Calculations on Cd3Zn5S6Se2 in P3m1 with HSE06 yield an atomic volume of 22.8 Å³/atom.